First-principles data

r2SCAN run on Cu2NaF6 (C2/m) finished: ΔE_f = -2.06 eV atom⁻¹